Relaxed structures from a DFT study of an O vacancy near the interface of amorphous Al2O3 on SnO(001)

They can include metastable forms and reference structures, such as a clean host or a free molecule. Learned potentials proposed many of the starting structures, and made any amorphous part.

A reaction's end (Al50HO122Sn48, charge +1), relaxed in r2SCAN+rVV10:
221
Lattice="10.7281 0 0 0 10.7281 0 0 0 28.4067" pbc="T T T"
Sn 1.752 2.039 1.725
Sn 7.088 1.974 1.682
Sn 4.527 4.63 1.677
Sn 9.952 4.738 1.653
Sn 7.148 7.384 1.656
Sn 9.697 10.128 1.674
Sn 1.819 7.45 1.861
Sn 4.289 10.008 1.893
O 8.549 3.373 2.704
O 0.304 0.749 2.839
O 3.224 6.038 2.811
O 5.912 5.964 2.819
O 8.596 6.062 2.787
O 5.707 8.641 2.841
O 0.343 8.808 2.823
O 5.657 0.598 2.856
O 3.185 3.348 2.904
O 5.863 3.278 2.929
O 0.491 3.431 2.939
O 0.56 6.121 2.914
O 8.398 8.746 2.878
O 2.967 0.673 2.984
O 8.328 0.712 2.951
O 3.026 8.695 3.153
Sn 7.251 4.67 3.945
Sn 9.769 2.075 3.994
Sn 1.861 4.705 4.039
Sn 9.802 7.417 3.99
Sn 7.055 10.039 4.028
Sn 4.443 2.003 4.063
Sn 4.523 7.278 4.055
Sn 1.598 10.119 4.094
Sn 1.776 1.943 6.522
Sn 7.135 1.921 6.513
Sn 4.565 4.588 6.518
Sn 9.929 4.632 6.505
Sn 1.821 7.308 6.518
Sn 7.184 7.29 6.512
Sn 4.386 9.953 6.523
Sn 9.746 9.991 6.517
O 0.361 0.609 7.635
O 5.721 0.557 7.632
O 3.198 3.257 7.646
O 8.564 3.275 7.602
O 3.234 5.941 7.629
O 8.597 5.96 7.644
O 5.761 8.607 7.629
O 0.391 8.655 7.618
O 3.036 0.576 7.696
O 8.399 0.597 7.721
O 5.88 3.241 7.737
O 0.508 3.292 7.719
O 5.921 5.923 7.688
O 0.558 5.974 7.699
O 8.446 8.636 7.725
O 3.084 8.619 7.757
Sn 4.462 1.9 8.814
Sn 9.82 1.937 8.796
Sn 1.885 4.614 8.804
Sn 7.255 4.596 8.8
Sn 4.507 7.263 8.808
Sn 9.868 7.298 8.806
Sn 1.705 9.974 8.809
Sn 7.069 9.961 8.813
Sn 9.969 4.457 11.24
Sn 1.811 1.804 11.258
Sn 7.143 1.832 11.334
Sn 4.656 4.512 11.28
Sn 1.933 7.215 11.28
Sn 7.153 7.231 11.296
Sn 9.745 9.936 11.277
Sn 4.399 9.882 11.367
O 3.27 3.145 12.325
O 0.347 0.511 12.37
O 8.613 3.169 12.397
O 3.306 5.843 12.394
O 0.632 5.861 12.433
O 8.661 5.854 12.35
O 0.397 8.542 12.354
O 3.027 0.493 12.526
O 5.721 0.499 12.488
O 8.388 0.474 12.52
O 0.57 3.167 12.472
O 5.99 5.861 12.494
O 5.789 8.558 12.471
O 5.926 3.187 12.569
O 3.093 8.526 12.608
O 8.47 8.513 12.577
Sn 9.913 7.173 13.341
Sn 1.989 4.455 13.507
Sn 9.868 1.851 13.617
Sn 7.306 4.516 13.624
Sn 1.691 9.909 13.638
Sn 4.462 1.856 13.657
Sn 4.535 7.167 13.682
Sn 7.077 9.896 13.659
O 10.501 4.545 15.59
Al 10.413 6.522 15.85
O 1.519 6.248 16.055
O 3.088 8.789 16.414
Al 1.395 4.52 16.483
O 0.14 8.199 16.65
O 8.951 6.036 16.9
Al 1.892 7.698 16.94
O 2.598 3.496 17.066
Al 9.554 4.372 17.058
O 8.884 0.03 17.318
O 0.635 1.48 17.358
Al 3.74 9.892 17.525
O 3.693 0.871 17.599
O 8.648 2.959 17.571
O 5.85 4.187 17.641
Al 9.951 9.311 17.622
Al 2.286 1.959 17.758
Al 9.736 1.503 17.867
O 8.422 8.479 17.946
O 0.291 4.69 18.029
Al 7.389 9.964 18.078
H 5.436 1.384 18.263
Al 7.002 3.147 18.35
Al 8.375 6.793 18.378
O 4.37 6.755 18.503
O 6.359 1.42 18.641
O 1.72 7.136 18.66
O 6.769 6.715 18.943
Al 5.541 8.001 18.938
Al 5.718 5.246 19.027
O 2.869 9.545 19.033
O 10.693 9.472 19.233
Al 0.496 5.89 19.348
O 9.517 1.29 19.589
O 2.271 1.885 19.645
O 9.458 6.145 19.592
Al 3.219 6.204 19.69
O 7.08 4.147 19.814
O 7.617 10.246 19.849
Al 1.521 8.59 19.945
Al 2.914 0.254 20.089
O 1.898 5.02 20.162
O 4.55 5.189 20.427
Al 9.479 10.132 20.426
Al 6.382 0.768 20.499
O 4.535 0.576 20.718
O 5.643 8.459 20.706
Al 2.099 3.305 20.751
O 0.508 7.284 20.791
O 2.967 7.428 21.001
Al 9.952 2.058 21.069
O 8.867 8.499 21.216
O 1.849 9.968 21.179
Al 9.387 6.689 21.35
O 6.24 2.307 21.401
O 0.575 3.055 21.534
Al 7.234 3.919 21.588
Al 7.183 8.992 21.564
O 10.032 0.424 21.813
O 3.551 3.186 21.768
O 8.834 3.181 21.831
O 7.837 5.833 21.902
Al 4.426 7.944 21.918
Al 4.626 1.839 22.009
Al 1.433 6.431 22.105
O 6.892 10.684 22.086
Al 4.314 4.865 22.22
O 10.546 5.586 22.352
O 4.964 6.512 22.722
Al 2.062 9.452 22.839
O 2.608 5.303 22.889
Al 10.087 3.914 22.954
O 5.984 4.33 22.999
O 3.829 9.22 22.996
O 6.891 8.239 23.119
Al 6.701 6.348 23.166
O 1.452 7.827 23.268
Al 10.478 0.586 23.538
Al 7.368 0.606 23.633
O 4.371 1.092 23.571
O 10.494 2.307 23.903
O 1.329 10.625 23.872
O 7.255 2.272 24.115
O 8.934 10.679 24.127
O 9.073 4.398 24.351
Al 4.64 9.965 24.404
O 3.969 3.67 24.636
Al 2.626 4.824 24.631
Al 5.829 3.351 24.691
O 6.388 10.394 24.824
O 7.111 6.618 24.868
Al 6.907 8.433 24.935
Al 1.411 7.432 24.988
Al 3.705 1.824 25.121
O 1.031 4.303 25.169
O 5.109 8.393 25.27
Al 8.347 2.975 25.446
O 2.86 6.427 25.424
O 10.626 6.717 25.484
Al 0.459 2.544 25.576
O 2.067 1.845 25.719
Al 10.041 5.025 25.716
O 3.572 10.621 25.659
O 1.401 8.913 25.836
Al 1.653 0.007 25.861
O 5.268 2.037 25.902
O 6.947 4.019 25.91
Al 9.074 10.595 25.926
O 10.661 0.605 25.983
O 8.439 8.859 26.037
Al 4.286 7.202 26.325
Al 6.294 0.745 26.446
O 7.997 1.193 26.404
O 9.823 3.317 26.449
Al 7.026 5.699 26.377
Al 9.551 7.544 26.704
O 8.732 5.962 26.876
O 5.505 6.207 27.008
O 3.394 8.241 27.446
Al 3.858 9.995 27.449
Al 1.57 8.68 27.643
O 5.517 10.476 27.582
O 2.095 10.407 27.713
O 10.64 8.152 27.902

A reaction's end (Al50HO122Sn48, charge +1), relaxed in r2SCAN+rVV10:
221
Lattice="10.7281 0 0 0 10.7281 0 0 0 28.4067" pbc="T T T"
Sn 1.753 2.016 1.736
Sn 7.092 1.96 1.69
Sn 4.528 4.61 1.685
Sn 9.951 4.721 1.665
Sn 7.161 7.367 1.664
Sn 9.709 10.11 1.686
Sn 1.825 7.427 1.864
Sn 4.298 9.987 1.891
O 8.546 3.359 2.716
O 5.916 5.946 2.819
O 3.228 6.014 2.821
O 8.601 6.047 2.802
O 5.72 8.625 2.845
O 0.358 8.786 2.828
O 5.663 0.581 2.855
O 0.31 0.728 2.857
O 3.182 3.322 2.909
O 5.862 3.261 2.934
O 0.49 3.41 2.944
O 0.565 6.1 2.92
O 8.411 8.731 2.888
O 2.974 0.646 2.984
O 8.335 0.697 2.952
O 3.04 8.671 3.15
Sn 9.77 2.058 4.006
Sn 1.864 4.684 4.048
Sn 7.25 4.654 3.956
Sn 9.813 7.401 4.002
Sn 7.062 10.024 4.034
Sn 4.446 1.98 4.068
Sn 4.531 7.26 4.06
Sn 1.612 10.094 4.103
Sn 1.775 1.92 6.54
Sn 7.135 1.92 6.53
Sn 4.566 4.571 6.537
Sn 9.93 4.624 6.524
Sn 1.836 7.285 6.537
Sn 7.199 7.287 6.53
Sn 4.397 9.935 6.54
Sn 9.759 9.982 6.535
O 5.726 0.551 7.643
O 8.558 3.276 7.622
O 0.409 8.638 7.625
O 3.041 0.55 7.708
O 0.365 0.592 7.665
O 8.404 0.598 7.727
O 3.193 3.231 7.658
O 0.503 3.274 7.73
O 3.243 5.915 7.658
O 5.929 5.916 7.69
O 0.568 5.956 7.717
O 8.606 5.961 7.665
O 5.779 8.6 7.65
O 8.463 8.638 7.744
O 5.875 3.235 7.761
O 3.102 8.593 7.773
Sn 4.461 1.883 8.831
Sn 9.819 1.931 8.815
Sn 1.887 4.59 8.825
Sn 7.255 4.595 8.82
Sn 4.523 7.247 8.829
Sn 9.884 7.292 8.824
Sn 1.718 9.95 8.828
Sn 7.081 9.961 8.829
Sn 1.81 1.792 11.281
Sn 7.133 1.859 11.349
Sn 4.635 4.504 11.33
Sn 9.977 4.469 11.278
Sn 1.962 7.166 11.334
Sn 7.171 7.242 11.319
Sn 9.756 9.939 11.282
Sn 4.411 9.862 11.389
O 0.432 8.526 12.342
O 0.346 0.494 12.4
O 3.253 3.111 12.354
O 8.598 3.198 12.426
O 8.671 5.887 12.379
O 3.027 0.459 12.536
O 5.722 0.509 12.493
O 8.388 0.503 12.508
O 0.552 3.147 12.492
O 0.645 5.833 12.494
O 3.312 5.801 12.497
O 5.998 5.873 12.502
O 5.819 8.568 12.504
O 5.912 3.198 12.611
O 3.122 8.493 12.643
O 8.504 8.551 12.594
Sn 9.935 7.196 13.366
Sn 9.856 1.851 13.631
Sn 1.968 4.402 13.599
Sn 1.695 9.89 13.645
Sn 4.458 1.84 13.676
Sn 7.305 4.535 13.654
Sn 4.567 7.159 13.725
Sn 7.096 9.922 13.668
O 10.404 4.626 15.664
Al 10.465 6.524 15.855
O 1.515 6.124 16.124
O 3.088 8.739 16.397
Al 1.251 4.367 16.745
O 0.217 8.185 16.678
O 8.905 6.267 16.876
Al 1.962 7.58 16.939
O 0.818 2.373 17.083
Al 9.364 4.567 17.067
O 9.379 0.239 17.27
O 3.469 0.936 17.363
O 8.622 3.037 17.427
Al 3.576 9.981 17.433
O 2.717 3.983 17.637
O 5.872 4.065 17.609
Al 10.094 9.352 17.622
Al 10.004 1.87 17.72
Al 2.479 2.275 17.838
O 8.39 8.817 17.926
H 5.347 9.349 17.99
O 0.072 4.776 18.14
Al 7.033 3.027 18.326
Al 8.351 7.074 18.33
Al 7.929 10.59 18.283
O 4.334 6.701 18.417
O 6.822 1.238 18.668
O 1.735 7.099 18.669
O 6.739 6.76 18.801
Al 5.752 5.185 18.94
Al 5.438 7.935 18.933
O 2.861 9.598 18.995
O 0.027 9.411 19.282
O 9.804 1.612 19.402
Al 0.424 5.976 19.391
Al 3.191 6.084 19.583
O 9.391 6.393 19.579
O 2.28 1.896 19.655
O 7.114 4.131 19.76
Al 1.645 8.532 19.956
O 7.912 10.254 20.031
Al 2.923 0.263 20.101
O 1.819 5.056 20.274
O 4.555 5.135 20.345
Al 6.469 0.782 20.476
O 4.579 0.582 20.647
O 5.694 8.483 20.64
Al 9.642 9.862 20.616
Al 2.1 3.315 20.789
O 0.545 7.293 20.816
O 3.044 7.43 20.877
Al 10.015 2.074 21.005
O 1.895 9.936 21.184
O 6.272 2.307 21.369
Al 9.361 6.639 21.395
O 8.912 8.426 21.428
Al 7.266 3.903 21.541
O 0.626 3.012 21.641
Al 7.202 8.994 21.591
O 10.082 0.425 21.746
O 3.587 3.158 21.745
O 8.864 3.153 21.798
O 7.822 5.786 21.885
Al 4.459 7.935 21.855
Al 4.666 1.808 21.977
Al 1.446 6.336 22.062
O 6.815 10.664 22.1
Al 4.337 4.836 22.155
O 10.534 5.54 22.321
O 4.969 6.483 22.632
Al 2.091 9.393 22.84
O 2.641 5.255 22.87
Al 10.106 3.858 22.952
O 5.99 4.314 22.982
O 3.86 9.182 22.964
Al 6.677 6.289 23.148
O 6.836 8.2 23.101
O 1.508 7.751 23.238
Al 10.487 0.557 23.501
O 4.387 1.058 23.538
Al 7.363 0.576 23.628
O 1.325 10.573 23.844
O 10.444 2.254 23.928
O 7.262 2.243 24.086
O 8.942 10.629 24.07
O 9.082 4.369 24.331
Al 4.66 9.921 24.381
O 3.982 3.618 24.634
Al 2.647 4.77 24.609
Al 5.838 3.312 24.676
O 7.109 6.572 24.84
O 6.402 10.348 24.817
Al 6.903 8.384 24.92
Al 1.44 7.375 24.963
Al 3.719 1.777 25.097
O 1.039 4.252 25.123
O 5.11 8.349 25.26
Al 8.368 2.936 25.413
O 2.88 6.367 25.416
O 10.647 6.673 25.456
Al 0.464 2.494 25.571
O 3.586 10.579 25.629
O 2.073 1.795 25.687
Al 10.054 4.986 25.697
O 1.435 8.86 25.804
Al 1.664 10.686 25.838
O 5.284 1.988 25.881
O 6.963 3.974 25.891
Al 9.085 10.543 25.881
O 10.671 0.545 25.967
O 8.45 8.812 25.996
Al 4.298 7.154 26.32
Al 6.31 0.703 26.436
O 8.014 1.146 26.36
O 9.836 3.285 26.437
Al 7.042 5.654 26.356
Al 9.568 7.505 26.671
O 8.747 5.927 26.845
O 5.527 6.167 26.996
O 3.408 8.197 27.439
Al 3.871 9.953 27.43
Al 1.584 8.638 27.622
O 5.53 10.432 27.566
O 2.109 10.365 27.683
O 10.653 8.119 27.866

A reaction's end (Al50HO122Sn48, charge +1), relaxed in r2SCAN+rVV10:
221
Lattice="10.7281 0 0 0 10.7281 0 0 0 28.4067" pbc="T T T"
Sn 1.744 2.026 1.726
Sn 7.08 1.968 1.683
Sn 4.522 4.621 1.679
Sn 9.944 4.727 1.654
Sn 7.144 7.376 1.656
Sn 9.692 10.117 1.673
Sn 1.816 7.437 1.856
Sn 4.285 9.999 1.894
O 8.54 3.365 2.709
O 0.296 0.735 2.842
O 3.221 6.025 2.814
O 5.907 5.956 2.819
O 8.591 6.053 2.788
O 5.704 8.634 2.843
O 0.341 8.795 2.818
O 5.65 0.592 2.858
O 8.321 0.703 2.948
O 3.176 3.336 2.901
O 5.854 3.272 2.932
O 0.483 3.418 2.94
O 0.557 6.109 2.912
O 8.396 8.738 2.879
O 2.959 0.661 2.984
O 3.023 8.683 3.151
Sn 7.244 4.663 3.948
Sn 9.761 2.064 3.995
Sn 1.855 4.694 4.038
Sn 9.8 7.407 3.988
Sn 7.051 10.031 4.028
Sn 4.434 1.993 4.063
Sn 4.518 7.269 4.055
Sn 1.593 10.105 4.093
Sn 1.765 1.929 6.521
Sn 7.125 1.914 6.514
Sn 4.556 4.575 6.518
Sn 9.92 4.621 6.504
Sn 1.814 7.294 6.516
Sn 7.179 7.282 6.511
Sn 4.38 9.941 6.522
Sn 9.739 9.981 6.516
O 5.712 0.548 7.631
O 0.351 0.596 7.639
O 3.187 3.242 7.644
O 8.553 3.268 7.604
O 3.226 5.926 7.631
O 8.59 5.953 7.644
O 0.385 8.642 7.615
O 5.755 8.597 7.632
O 3.027 0.561 7.694
O 8.389 0.59 7.718
O 5.869 3.232 7.741
O 0.497 3.279 7.72
O 5.913 5.914 7.683
O 0.551 5.961 7.699
O 8.44 8.63 7.726
O 3.079 8.604 7.756
Sn 4.451 1.887 8.813
Sn 9.81 1.927 8.797
Sn 1.876 4.6 8.804
Sn 7.246 4.589 8.8
Sn 4.501 7.251 8.806
Sn 9.862 7.289 8.804
Sn 1.698 9.96 8.808
Sn 7.062 9.953 8.812
Sn 9.954 4.45 11.241
Sn 1.797 1.794 11.261
Sn 7.13 1.831 11.338
Sn 4.645 4.493 11.289
Sn 1.92 7.199 11.268
Sn 7.146 7.221 11.293
Sn 9.734 9.932 11.273
Sn 4.391 9.869 11.354
O 3.257 3.126 12.341
O 0.39 8.532 12.342
O 0.337 0.5 12.377
O 8.597 3.169 12.403
O 3.295 5.827 12.389
O 0.62 5.852 12.428
O 8.649 5.853 12.35
O 3.016 0.474 12.517
O 5.707 0.49 12.479
O 8.375 0.472 12.516
O 0.557 3.16 12.474
O 5.978 5.852 12.493
O 5.78 8.547 12.464
O 5.91 3.173 12.592
O 3.085 8.509 12.59
O 8.463 8.512 12.572
Sn 9.906 7.17 13.339
Sn 1.973 4.449 13.508
Sn 9.855 1.845 13.624
Sn 7.296 4.512 13.633
Sn 1.681 9.89 13.627
Sn 4.447 1.83 13.657
Sn 4.524 7.158 13.669
Sn 7.066 9.889 13.653
O 10.5 4.556 15.615
Al 10.409 6.514 15.849
O 1.518 6.263 16.074
Al 1.405 4.522 16.487
O 3.057 8.841 16.509
O 0.091 8.203 16.652
O 8.967 6.055 16.914
Al 1.854 7.728 16.949
O 2.611 3.464 17.023
Al 9.558 4.38 17.095
O 8.907 0.065 17.319
O 0.567 1.599 17.342
O 8.644 2.977 17.593
Al 9.867 9.302 17.612
Al 3.992 9.79 17.566
O 5.782 4.015 17.708
Al 2.178 2.015 17.825
Al 9.705 1.539 17.908
O 3.312 0.628 17.988
O 8.301 8.547 17.961
O 0.316 4.699 18.051
Al 7.384 10.25 18.185
Al 6.971 2.974 18.378
Al 8.389 6.842 18.37
O 4.37 6.72 18.52
O 6.69 1.22 18.696
O 1.689 7.19 18.677
O 6.788 6.601 18.894
Al 5.617 7.906 18.902
Al 5.759 5.118 19.055
O 3.192 9.301 19.2
O 10.678 9.446 19.213
Al 0.509 5.907 19.356
O 9.569 1.244 19.631
O 9.476 6.201 19.594
O 2.2 2.005 19.692
Al 3.278 6.172 19.75
O 7.109 4.065 19.815
Al 2.995 0.374 19.859
H 3.645 8.792 19.894
Al 1.415 8.573 19.958
O 7.669 10.121 19.97
O 1.908 5.055 20.203
Al 6.422 0.784 20.485
O 4.594 5.15 20.47
Al 9.509 10.113 20.477
O 4.548 0.591 20.677
O 5.664 8.394 20.674
Al 2.093 3.352 20.84
O 0.528 7.277 20.828
O 3.049 7.421 21.034
O 1.88 9.997 21.048
Al 9.985 2.035 21.109
O 8.923 8.476 21.317
O 6.237 2.299 21.428
Al 9.391 6.678 21.38
Al 7.21 9.001 21.54
O 0.567 3.087 21.603
Al 7.247 3.88 21.591
O 3.561 3.169 21.818
O 10.075 0.405 21.855
O 8.841 3.148 21.854
O 7.843 5.809 21.896
Al 4.626 1.801 22.004
Al 4.519 7.912 21.991
Al 1.444 6.42 22.131
O 6.853 10.68 22.108
Al 4.338 4.822 22.27
O 10.55 5.589 22.376
Al 2.1 9.485 22.741
O 4.964 6.458 22.793
O 2.606 5.279 22.901
Al 10.092 3.905 22.965
O 6.027 4.315 23.027
O 3.861 9.237 22.962
O 6.821 8.222 23.08
Al 6.718 6.304 23.174
O 1.493 7.855 23.241
Al 7.371 0.604 23.634
Al 10.499 0.568 23.594
O 4.383 1.081 23.58
O 1.381 10.624 23.83
O 10.489 2.3 23.928
O 7.276 2.262 24.139
O 8.929 10.66 24.124
O 9.089 4.398 24.365
Al 4.648 9.977 24.39
O 3.991 3.677 24.642
Al 2.641 4.824 24.649
Al 5.856 3.344 24.706
O 6.399 10.387 24.833
O 7.151 6.627 24.859
Al 6.904 8.433 24.912
Al 1.43 7.452 24.96
Al 3.723 1.825 25.124
O 1.051 4.301 25.191
O 5.108 8.392 25.25
O 2.87 6.435 25.417
Al 8.372 2.97 25.457
O 10.649 6.722 25.463
Al 0.478 2.549 25.58
O 2.082 1.84 25.716
Al 10.063 5.027 25.724
O 3.591 10.621 25.663
Al 1.683 -0.001 25.839
O 1.416 8.917 25.825
O 10.677 0.574 25.92
O 5.284 2.034 25.911
O 6.971 4.018 25.924
Al 9.076 10.578 25.92
O 8.444 8.848 26.027
Al 4.297 7.206 26.315
O 8.016 1.179 26.422
Al 7.053 5.704 26.37
Al 6.31 0.737 26.453
O 9.846 3.312 26.463
Al 9.57 7.546 26.684
O 8.761 5.963 26.873
O 5.526 6.215 26.987
O 3.406 8.241 27.444
Al 3.869 9.995 27.45
Al 1.581 8.682 27.63
O 5.528 10.473 27.592
O 2.104 10.408 27.704
O 10.652 8.157 27.887

A reaction's end (Al50HO122Sn48, charge +1), relaxed in HSE06+D3(BJ):
221
Lattice="10.7281 0 0 0 10.7281 0 0 0 28.4067" pbc="T T T"
Sn 7.077 1.987 1.689
Sn 1.732 2.066 1.73
Sn 4.522 4.656 1.673
Sn 9.938 4.757 1.663
Sn 7.154 7.403 1.665
Sn 9.695 10.141 1.689
Sn 1.819 7.493 1.877
Sn 4.289 10.031 1.897
O 8.532 3.387 2.704
O 0.29 0.779 2.844
O 5.912 5.979 2.814
O 3.223 6.08 2.793
O 8.599 6.074 2.803
O 5.707 8.659 2.835
O 0.349 8.838 2.841
O 5.64 0.612 2.867
O 8.315 0.725 2.949
O 5.848 3.293 2.922
O 3.168 3.381 2.896
O 0.476 3.462 2.947
O 0.567 6.158 2.899
O 8.402 8.76 2.891
O 2.954 0.703 2.966
O 3.029 8.731 3.153
Sn 7.237 4.684 3.94
Sn 4.426 2.03 4.05
Sn 9.753 2.096 3.991
Sn 1.854 4.737 4.024
Sn 4.523 7.301 4.04
Sn 9.804 7.435 3.992
Sn 7.05 10.056 4.026
Sn 1.601 10.154 4.09
Sn 1.752 1.98 6.487
Sn 7.114 1.955 6.477
Sn 4.545 4.623 6.481
Sn 9.907 4.666 6.471
Sn 1.814 7.344 6.48
Sn 7.181 7.323 6.478
Sn 4.382 9.987 6.486
Sn 9.741 10.025 6.484
O 0.344 0.645 7.599
O 3.02 0.612 7.64
O 5.705 0.59 7.597
O 3.17 3.294 7.601
O 8.536 3.309 7.56
O 0.548 6.011 7.647
O 3.224 5.976 7.59
O 5.909 5.957 7.635
O 8.587 5.993 7.609
O 5.761 8.639 7.585
O 0.391 8.692 7.577
O 8.384 0.63 7.667
O 0.481 3.328 7.677
O 5.853 3.275 7.689
O 3.084 8.654 7.709
O 8.445 8.67 7.68
Sn 9.798 1.972 8.744
Sn 7.231 4.63 8.747
Sn 4.439 1.935 8.758
Sn 1.865 4.65 8.751
Sn 4.501 7.299 8.752
Sn 9.864 7.333 8.755
Sn 1.702 10.008 8.755
Sn 7.064 9.995 8.759
Sn 1.775 1.851 11.167
Sn 7.114 1.89 11.245
Sn 9.924 4.512 11.166
Sn 4.614 4.559 11.203
Sn 1.913 7.252 11.199
Sn 7.153 7.28 11.217
Sn 9.738 9.979 11.204
Sn 4.399 9.929 11.255
O 3.218 3.189 12.242
O 0.333 0.547 12.303
O 8.564 3.227 12.317
O 0.602 5.907 12.347
O 3.275 5.879 12.332
O 8.644 5.913 12.295
O 0.402 8.579 12.284
O 3.01 0.532 12.397
O 8.368 0.528 12.41
O 5.699 0.554 12.386
O 0.522 3.213 12.37
O 5.964 5.917 12.391
O 5.797 8.613 12.363
O 5.878 3.238 12.481
O 3.1 8.57 12.484
O 8.482 8.565 12.501
Sn 9.909 7.224 13.265
Sn 1.937 4.494 13.417
Sn 4.426 1.894 13.543
Sn 9.837 1.902 13.525
Sn 7.264 4.566 13.538
Sn 1.699 9.952 13.527
Sn 4.525 7.225 13.568
Sn 7.064 9.954 13.557
O 10.447 4.648 15.567
Al 10.398 6.592 15.786
O 1.505 6.286 15.97
Al 1.367 4.566 16.41
O 3.021 8.783 16.479
O 0.142 8.214 16.658
O 2.697 3.652 16.929
O 8.96 6.192 16.891
Al 1.85 7.657 16.947
Al 9.53 4.516 17.058
O 0.743 1.766 17.229
O 9.212 0.158 17.324
O 8.707 3.062 17.506
Al 3.682 9.769 17.639
Al 2.345 2.172 17.687
Al 10.047 9.341 17.684
O 3.559 0.783 17.782
Al 9.901 1.713 17.848
O 5.896 4.052 17.755
O 0.316 4.753 17.986
O 8.418 8.714 18.009
H 5.321 9.253 18.056
Al 7.112 3.037 18.421
Al 8.42 6.986 18.369
Al 7.866 10.499 18.425
O 4.41 6.711 18.57
O 6.881 1.282 18.747
O 1.788 7.098 18.662
O 6.824 6.717 18.92
Al 5.841 5.16 19.09
Al 5.553 7.897 19.121
Al 0.524 5.885 19.35
O 0.11 9.346 19.258
O 2.942 9.59 19.264
O 9.577 1.488 19.518
Al 3.298 0.59 19.584
O 2.36 2.078 19.564
O 9.467 6.202 19.556
Al 3.288 6.098 19.737
O 7.18 4.115 19.865
O 7.295 9.95 19.944
Al 1.694 8.441 19.999
O 1.929 4.975 20.172
Al 6.479 0.763 20.523
O 4.631 5.134 20.484
O 4.626 0.626 20.675
Al 2.119 3.309 20.835
O 0.558 7.122 20.796
O 5.642 8.336 20.819
O 3.005 7.363 21.016
Al 10.3 9.627 20.955
Al 9.957 2.013 21.072
O 6.279 2.299 21.444
Al 9.407 6.568 21.368
O 9.022 8.416 21.392
O 1.319 9.523 21.397
O 0.601 2.984 21.58
Al 7.274 3.869 21.635
Al 7.268 9.022 21.551
O 3.589 3.134 21.812
O 10.075 0.416 21.86
O 8.859 3.113 21.906
O 7.855 5.778 21.929
Al 4.682 1.802 22.034
Al 4.425 7.877 21.997
O 6.955 10.701 22.139
Al 1.428 6.308 22.158
Al 4.366 4.799 22.277
O 10.546 5.488 22.381
O 4.968 6.454 22.805
O 2.631 5.208 22.917
Al 10.103 3.834 23.007
O 6.023 4.289 23.047
O 3.777 9.181 23.003
Al 2 9.286 22.969
O 6.934 8.222 23.108
Al 6.728 6.341 23.176
O 1.475 7.644 23.37
Al 10.524 0.586 23.598
O 4.413 1.03 23.58
Al 7.418 0.589 23.679
O 1.343 10.561 23.924
O 10.554 2.287 23.967
O 7.298 2.243 24.175
O 8.983 10.662 24.163
O 9.116 4.348 24.413
Al 4.661 9.94 24.388
Al 5.87 3.312 24.725
O 4.009 3.61 24.653
Al 2.669 4.756 24.672
O 6.421 10.355 24.84
O 7.151 6.603 24.871
Al 6.939 8.414 24.924
Al 3.745 1.768 25.132
Al 1.461 7.323 25.089
O 1.08 4.263 25.247
O 5.132 8.361 25.245
Al 8.376 2.944 25.504
O 2.923 6.344 25.48
Al 0.504 2.508 25.636
O 10.667 6.652 25.568
O 2.108 1.797 25.736
O 3.611 10.582 25.664
Al 10.075 4.973 25.776
O 5.302 1.992 25.92
O 6.972 3.993 25.949
O 1.467 8.848 25.851
Al 1.689 10.688 25.879
O 10.699 0.564 26.02
O 8.473 8.826 26.043
Al 9.111 10.557 25.955
Al 4.338 7.18 26.336
O 8.026 1.144 26.442
Al 7.063 5.682 26.377
Al 6.324 0.694 26.454
O 9.859 3.272 26.507
Al 9.573 7.514 26.73
O 8.752 5.936 26.91
O 5.563 6.208 27.027
O 3.441 8.208 27.462
Al 3.893 9.958 27.451
O 5.547 10.437 27.594
Al 1.606 8.653 27.672
O 2.135 10.374 27.714
O 10.662 8.159 27.904
